Simulation summary

[r²SCAN] AuV₈ (I4/mmm, no. 139), inner-shell 2p electrons of V atoms, reference: vanadium, in space group 229: E_B referred to the Fermi level = 512.27 eV, binding energy shift ΔE_B = 0.17 eV, core-level shift in the initial-state approximation = 0.12 eV, screening contribution to ΔE_B = 0.06 eV
[r²SCAN] AlCr₂TiC₂ (P6₃/mmc, no. 194), inner-shell 1s electrons of C atoms, reference: graphite, in space group 194: E_B referred to the Fermi level = 281.94 eV, binding energy shift ΔE_B = -2.46 eV, core-level shift in the initial-state approximation = -1.13 eV, screening contribution to ΔE_B = -1.33 eV
[r²SCAN] cubic perovskite NbBaO₃, inner-shell 3d electrons of Nb atoms, reference: niobium, in space group 229: E_B referred to the Fermi level = 204.73 eV, binding energy shift ΔE_B = 2.43 eV, core-level shift in the initial-state approximation = 2.94 eV, screening contribution to ΔE_B = -0.52 eV
[r²SCAN] Mo₃Y₂Ge₄ (Pnma, no. 62), inner-shell 3d electrons of Y atoms, reference: yttrium, in space group 194: E_B referred to the Fermi level = 155.75 eV, binding energy shift ΔE_B = -0.05 eV, core-level shift in the initial-state approximation = -0.44 eV, screening contribution to ΔE_B = 0.39 eV
[r²SCAN] Bi₂AuSr (Cmcm, no. 63), inner-shell 4f electrons of Bi atoms, reference: bismuth, in space group 166: E_B referred to the Fermi level = 156.78 eV, binding energy shift ΔE_B = -0.22 eV, core-level shift in the initial-state approximation = 0.04 eV, screening contribution to ΔE_B = -0.26 eV
[HSE06] FeZr₂ (I4/mcm, no. 140), inner-shell 2p3/2 electrons of Fe atoms: E_B referred to the Fermi level = 705.40 eV
[r²SCAN] Mo₃Se₄ (R-3, no. 148), inner-shell 3d electrons of Se atoms, reference: 2H-NbSe2, in space group 194: E_B referred to the Fermi level = 53.40 eV, binding energy shift ΔE_B = 0.30 eV, core-level shift in the initial-state approximation = 0.29 eV, screening contribution to ΔE_B = 0.00 eV
[r²SCAN] Ni2GeSi (P21/m), Si 2p core level, reference: silicon, in space group 227: E_B referred to the Fermi level = 99.26 eV, binding energy shift ΔE_B = 0.47 eV, core-level shift in the initial-state approximation = 0.82 eV, screening contribution to ΔE_B = -0.35 eV
[HSE06] AgPt₂Sr₅ (I4/mcm, no. 140), inner-shell 4f7/2 electrons of Pt atoms: E_B referred to the Fermi level = 70.04 eV
[r²SCAN] Bi₃Se₄ (R-3m, no. 166), inner-shell 3d electrons of Se atoms, reference: 2H-NbSe2, in space group 194: E_B referred to the Fermi level = 54.15 eV, binding energy shift ΔE_B = 1.05 eV, core-level shift in the initial-state approximation = 1.25 eV, screening contribution to ΔE_B = -0.20 eV
[r²SCAN] RhSn (P213), Sn 3d core level, reference: white tin, in space group 141: E_B referred to the Fermi level = 485.18 eV, binding energy shift ΔE_B = 0.28 eV, core-level shift in the initial-state approximation = -0.03 eV, screening contribution to ΔE_B = 0.30 eV
[r²SCAN] Ti3AlC4 (Pm-3m), Ti 2p core level, reference: titanium, in space group 194: E_B referred to the Fermi level = 453.76 eV, binding energy shift ΔE_B = -0.04 eV, core-level shift in the initial-state approximation = -0.69 eV, screening contribution to ΔE_B = 0.65 eV
[HSE06] AlB2-type MgB₂, inner-shell 2p3/2 electrons of Mg atoms: E_B referred to the Fermi level = 49.17 eV
[HSE06] SrIn3 (P63/mmc), Sr 3d5/2 core level: E_B referred to the Fermi level = 132.16 eV
[r²SCAN] YB₆ (Pm-3m, no. 221), inner-shell 3d electrons of Y atoms, reference: yttrium, in space group 194: E_B referred to the Fermi level = 157.71 eV, binding energy shift ΔE_B = 1.91 eV, core-level shift in the initial-state approximation = 2.06 eV, screening contribution to ΔE_B = -0.15 eV
[r²SCAN] Ta₃TiN₄ (Pm-3m, no. 221), inner-shell 2p electrons of Ti atoms, reference: titanium, in space group 194: E_B referred to the Fermi level = 454.56 eV, binding energy shift ΔE_B = 0.76 eV, core-level shift in the initial-state approximation = 1.09 eV, screening contribution to ΔE_B = -0.33 eV
[r²SCAN] Pd₂CoTe₂ (Ibam, no. 72), inner-shell 3d electrons of Te atoms, reference: NiTe2, in space group 164: E_B referred to the Fermi level = 573.40 eV, binding energy shift ΔE_B = 0.78 eV, core-level shift in the initial-state approximation = 0.48 eV, screening contribution to ΔE_B = 0.30 eV
[HSE06] cubic SrRuO3 (Pm-3m), Ru 3d5/2 core level: E_B referred to the Fermi level = 279.12 eV
[r²SCAN] MnP-type SnPd, inner-shell 3d electrons of Pd atoms, reference: palladium, in space group 225: E_B referred to the Fermi level = 336.77 eV, binding energy shift ΔE_B = 1.69 eV, core-level shift in the initial-state approximation = 0.98 eV, screening contribution to ΔE_B = 0.71 eV
[r²SCAN] RhSrGe₃ (I4mm, no. 107), inner-shell 3d electrons of Ge atoms, reference: germanium, in space group 227: E_B referred to the Fermi level = 28.72 eV, binding energy shift ΔE_B = -0.64 eV, core-level shift in the initial-state approximation = -0.27 eV, screening contribution to ΔE_B = -0.37 eV
[r²SCAN] WGe₂ (I4/mmm, no. 139), inner-shell 4f electrons of W atoms, reference: tungsten, in space group 229: E_B referred to the Fermi level = 31.33 eV, binding energy shift ΔE_B = -0.07 eV, core-level shift in the initial-state approximation = 0.05 eV, screening contribution to ΔE_B = -0.12 eV
[HSE06] TiGeSi (C2/c, no. 15), inner-shell 2p3/2 electrons of Si atoms: E_B referred to the Fermi level = 99.05 eV
[r²SCAN] Fe2Si (P-3m1), Si 2p core level, reference: silicon, in space group 227: E_B referred to the Fermi level = 99.47 eV, binding energy shift ΔE_B = 0.68 eV, core-level shift in the initial-state approximation = 0.71 eV, screening contribution to ΔE_B = -0.03 eV
[r²SCAN] hexagonal Mn₅Si₃ (P6₃/mcm, no. 193), inner-shell 2p electrons of Si atoms, reference: silicon, in space group 227: E_B referred to the Fermi level = 98.95 eV, binding energy shift ΔE_B = 0.16 eV, core-level shift in the initial-state approximation = 0.38 eV, screening contribution to ΔE_B = -0.22 eV
[r²SCAN] LaFeSi2 (Cmcm), Si 2p core level, reference: silicon, in space group 227: E_B referred to the Fermi level = 98.57 eV, binding energy shift ΔE_B = -0.22 eV, core-level shift in the initial-state approximation = 0.18 eV, screening contribution to ΔE_B = -0.39 eV
[r²SCAN] Chevrel-phase YMo6S8 (R-3), Mo 3d core level, reference: molybdenum, in space group 229: E_B referred to the Fermi level = 227.35 eV, binding energy shift ΔE_B = -0.55 eV, core-level shift in the initial-state approximation = -0.53 eV, screening contribution to ΔE_B = -0.02 eV
[r²SCAN] Mn₂NdSi₂ (I4/mmm, no. 139), inner-shell 2p electrons of Mn atoms, reference: ferromagnetic MnP, in space group 62: E_B referred to the Fermi level = 638.65 eV, binding energy shift ΔE_B = -0.05 eV, core-level shift in the initial-state approximation = -0.06 eV, screening contribution to ΔE_B = 0.02 eV
[r²SCAN] eta-carbide-type Cu₃Ti₃O, inner-shell 1s electrons of O atoms, reference: IrO2, in space group 136: E_B referred to the Fermi level = 532.21 eV, binding energy shift ΔE_B = 2.21 eV, core-level shift in the initial-state approximation = 1.61 eV, screening contribution to ΔE_B = 0.60 eV
[r²SCAN] monoclinic IrBaO₃ (C2/m, no. 12), inner-shell 3d electrons of Ba atoms, reference: barium, in space group 229: E_B referred to the Fermi level = 779.29 eV, binding energy shift ΔE_B = -1.21 eV, core-level shift in the initial-state approximation = -2.60 eV, screening contribution to ΔE_B = 1.39 eV
[r²SCAN] Al₂CuO₄ spinel, inner-shell 2p electrons of Cu atoms, reference: copper, in space group 225: E_B referred to the Fermi level = 929.82 eV, binding energy shift ΔE_B = -2.88 eV, core-level shift in the initial-state approximation = -0.48 eV, screening contribution to ΔE_B = -2.40 eV
[r²SCAN] Ti6AlBi (Amm2), Al 2p core level, reference: aluminium, in space group 225: E_B referred to the Fermi level = 71.44 eV, binding energy shift ΔE_B = -1.26 eV, core-level shift in the initial-state approximation = -1.46 eV, screening contribution to ΔE_B = 0.20 eV
[r²SCAN] Ni₉SrP₅ (P6₃/mmc, no. 194), inner-shell 3d electrons of Sr atoms, reference: strontium, in space group 225: E_B referred to the Fermi level = 133.37 eV, binding energy shift ΔE_B = -0.83 eV, core-level shift in the initial-state approximation = -1.25 eV, screening contribution to ΔE_B = 0.42 eV